Computed values

Q: What does r2SCAN meta-GGA give for TiN (titanium nitride) (Fm-3m) (in uniaxial strain normal to (111), lateral lattice held) (remark: past the first instability in r2SCAN)?
A: The dilatation at 51% applied strain in tension is 51.0 %.